Computed values

At the DFT-PBEsol level, SnGeSi$_{10}$ in P3m1, No. 156 shows a lowest Γ-point phonon frequency excluding acoustic modes (imaginary reported as negative) of 47.78 cm⁻¹.
According to r2SCAN+D3(BJ), Hf$_{2}$TaSe$_{6}$ in C2/m, No. 12 (remark: doubtful: it includes the strain energy of another functional's geometry) has a formation energy per atom of -1.31 eV/atom.
At the HLE17 level, Al$_{4}$InGaP$_{4}$As$_{2}$ in Cm, No. 8 shows a calculated energy band gap of 2.12 eV.
According to r2SCAN+SOC, SrAu4As4 in I4/m has a DOS within ~0.2 eV of E$_{F}$ of 0.213 states/eV per atom.
At the PET-MAD-S 1.6 (machine-learned potential) level, LiBaCa$_{3}$B$_{3}$N$_{6}$ in R-3m, No. 166 shows a Voigt–Reuss–Hill shear modulus of 46.79 GPa, a Hill-averaged Young's modulus of 118.3 GPa, an elastic tensor component C$_{11}$ of 136.0 GPa, an elastic tensor component C$_{12}$ of 40.56 GPa, an elastic tensor component C$_{13}$ of 63.49 GPa and an elastic tensor component C$_{33}$ of 152.5 GPa.
At the DFT-r2SCAN level, Pt$_{3}$Cu$_{4}$ in R3m, No. 160 (pressurized to 1.5 GPa) shows a DOS within ~0.2 eV of E$_{F}$ of 0.458 states/eV per atom.
At the BEEF-vdW level, Pd3CuIn2 in P3m1 (remark: doubtful) shows a DOS within ~0.2 eV of E$_{F}$ of 0.400 states/eV per atom.
At the DFT-HSE06 level, Hf2MnCo3 in P63/mmc (remark: not the ground state) shows a calculated energy band gap of 0.00 eV.
According to DFT-r2SCAN, Fe$_{6}$C$_{3}$N$_{2}$ in R-3m, No. 166 (remark: doubtful: a missing or small moment may come from starting with too little spin, or none) has an elastic tensor component C$_{33}$ of 230.7 GPa and an elastic tensor component C$_{44}$ of 93.79 GPa.
According to DFT-r2SCAN, Gd$_{4}$BiSbC$_{4}$ in P4/mmm, No. 123 (remark: without LO-TO splitting) has a maximum zone-center phonon frequency (no LO-TO splitting) of 535 cm⁻¹.
According to rVV10, C$_{6}$Al$_{2}$Cl$_{10}$N$_{2}$Se$_{4}$ in P-1, No. 2 (remark: doubtful) has a m$_{e}$* of 1.83 m_0.
At the DFT-r2SCAN level, In3GaAl3As7 in R3m shows a m$_{e}$* of 0.07 m_0.
At the GFN1-xTB (tight binding) level, face-centered cubic Pt shows an elastic tensor component C$_{11}$ of 198.7 GPa, an elastic tensor component C$_{12}$ of 189.1 GPa and an elastic tensor component C$_{44}$ of -15.49 GPa. Experimentally, it has a C11 of 346.7 GPa (fcc, 298 K), a C12 of 251 GPa (fcc) and a C44 of 76.5 GPa (single crystal, 300 K).
According to DFT-PBEsol, Be4FeGe in F-43m has a longitudinal acoustic velocity (polycrystalline average) of 7.291 km s⁻¹, a polycrystalline transverse sound velocity of 4.178 km s⁻¹ and a Debye temperature (elastic) of 669.4 K.
According to MACE-MPA-0 (machine-learned potential), ScMg$_{3}$AlO$_{6}$ in R3m, No. 160 has an elastic tensor component C$_{44}$ of 57.80 GPa, a polycrystalline Poisson's ratio ν (Hill average) of 0.322, a longitudinal acoustic velocity (polycrystalline average) of 8.424 km s⁻¹, a polycrystalline transverse sound velocity of 4.315 km s⁻¹ and a Debye temperature (elastic) of 635.7 K.
According to PET-OMat-S+D3(BJ) (machine-learned potential), ordered In0.2Ga0.2Al0.6Sb in Cm, no. 8 (-0.8% biaxial strain in the (001) plane) has a volume per atom of 29.9 Å³/atom.
At the TASK level, CuLuTe$_{2}$ in R-3m, No. 166 shows a harmonic mean of the directional hole effective masses of 0.283 m_0.
At the DFT-r2SCAN level, IrIn$_{4}$ in Im-3m, No. 229 (lattice fixed to that of FeIn$_{4}$) shows an average nearest-neighbor distance of 2.634 angstrom and a mean distance between the iridium site and the 8 closest atoms of 2.634 angstrom.
At the GLLB-SC level, Hf$_{2}$RuPdAs$_{2}$ in I-42d, No. 122 shows a calculated energy band gap of 0.37 eV.
According to PET-OMat-S (machine-learned potential), PtCo$_{4}$Ni$_{3}$ in P3m1, No. 156 (remark: without LO-TO splitting) has a maximum zone-center phonon frequency (no LO-TO splitting) of 279 cm⁻¹.
According to DFT-HSE06, GdPdAl in Pnma, No. 62 has a volume per atom of 20.3 Å³/atom.
According to DFT-r2SCAN, orthorhombic LiAlZr2O6 (lithium aluminum zirconium oxide) in Pmm2 has a volume per atom of 12.8 Å³/atom.
At the DFT-HSE06 level, ordered Sc$_{2}$S$_{0.5}$Se$_{2.5}$ in C2/m, No. 12 ([100] axis strained uniaxially by +2.4%) (remark: doubtful) shows a calculated energy band gap of 0.46 eV.
According to r2SCAN+D3(BJ)-ATM, C$_{28}$H$_{12}$F$_{4}$N$_{4}$O$_{2}$S$_{2}$ in P-1, No. 2 (pressurized to 1 GPa) has a calculated direct band gap of 0.404 eV.
At the DFT-HSE06 level, HfMn$_{2}$As$_{2}$ in I4/mmm, No. 139 ((110) biaxial strain, ε = -0.5%) shows a DOS within ~0.2 eV of E$_{F}$ of 0.432 states/eV per atom, an E$_{strain}$ of 0.650 meV/atom and a mean in-plane stress (negative in compression) of -1.474 GPa.
At the DFT-PBEsol level, KCN in R3m, No. 160 (pressurized to 5 GPa) shows a volume per atom of 15.8 Å³/atom.
At the DFT-PBEsol level, Ru$_{3}$Ge in P6$_{3}$/mmc, No. 194 (lattice fixed to that of Fe$_{3}$Ge) shows a DOS within ~0.2 eV of E$_{F}$ of 1.353 states/eV per atom.
According to DFT-HSE06, PtCu$_{3}$Al$_{4}$ in Im-3m, No. 229 has a formation energy per atom of -0.45 eV/atom.
According to DFT-PBEsol, Sr$_{2}$Ti$_{2}$As$_{2}$OF$_{2}$ in I4/mmm, No. 139 has a formation energy per atom of -2.43 eV/atom.
At the rMGGAC level, Hf$_{2}$VS$_{6}$ in R-3, No. 148 (pressurized to 2 GPa) shows a near-E$_{F}$ spin polarization of 92.64 % and a maximum spin magnetic moment on a single atom of 1.259 Bohr magnetons.
At the DFT-r2SCAN level, In2ZnSiO4 in C2/m (+3% biaxial strain in the (001) plane) shows a DOS within ~0.2 eV of E$_{F}$ of 0.027 states/eV per atom, an E$_{strain}$ of 21.60 meV/atom and a mean in-plane stress (negative in compression) of 9.232 GPa.
At the EAM (force field) level, Ta$_{2}$PtAl$_{3}$ in R-3m, No. 166 (remark: doubtful: it relaxed to a cell whose proportions differ from the given one's by over 8%) shows a K$_{0}$ of 133 GPa.